{"compound": "YScP2", "space_group": "P4/mmm", "method": "RPA@r2SCAN", "excess enthalpy over a mechanical mixture of Fm3̄m ScP and Fm3̄m YP [meV atom⁻¹]": 51.59}